Simulation summary

1. Cr₄MoHf (F-43m), neutral Cr vacancy (VCr), 24-atom cell: BEEF-vdW N(E) within ~0.4 eV of E_F 1.023 states/eV per atom
2. ZnSc₂La (P4/mmm), Lu replacing Sc (LuSc), 1 in 16: DFT (r2SCAN) substitution energy 0.02 eV
3. HgPF₆Br (P1), two-dimensional (2D) nanosheet, 1 layer: rVV10 hole effective mass m_h* harmonically averaged over directions 4.617 mₑ
4. CuPd₂Zr (Pmmn), Hf replacing Zr (HfZr), 1 in 8: DFT (r2SCAN) substitution energy -0.05 eV
5. NdSbTe (P4/nmm): DFT (r2SCAN) E_f -1.40 eV atom⁻¹
6. Na3POS3 (Cmc21), neutral P interstitial, 32-atom cell: r2SCAN+D3(BJ)-ATM total spin magnetic moment of the cell 1 Bohr magnetons, maximum local spin moment 0.246 Bohr magnetons
7. D019 SnTi₃ (P6₃/mmc), Ga replacing Sn (GaSn), 1 in 6: DFT (r2SCAN) substitution energy -0.04 eV
8. Al₇Ag (R-3m), neutral H interstitial (Hᵢ), 32-atom cell: DFT (PBEsol) N(E) within ~0.4 eV of E_F 0.345 states/eV per atom
9. (110) VCoO₄ surface (Cmcm), 13.5 Å film: DFT (r2SCAN) magnetization M 0.33 μ_B/atom
10. (101) RuMo₄Nb₅ surface (P4/mmm), 12.5 Å film: DFT (r2SCAN) surface energy 3.12 J m-2
11. Zr2WVC4 (R3m), (11-20) surface, 6.3 Å film: DFT (PBEsol) surface energy 2.99 J m-2
12. Li2PtO3 (C2/m): r2SCAN+rVV10 E_f -1.53 eV atom⁻¹
13. (100) MgRb₂HF₃ surface (Immm), 4.0 Å film: HISS+SOC calculated energy band gap 5.05 eV
14. Ru₃Sr₂BaO₉ (R3m): MS1 (remark: doubtful: it includes the strain energy of another functional's geometry) mixing energy relative to BaRuO₃ and SrRuO₃ in the R-3m structure 3.052 meV atom⁻¹
15. Pt₃Se₄Te₂ (R3), Sb replacing Te (SbTe) (site 2 of 2), 1 in 8: DFT (r2SCAN) N(E) within ~0.4 eV of E_F 0.264 states/eV per atom
16. SrPd2P4 (I4/mmm): DFT (PBEsol) K_0 105 GPa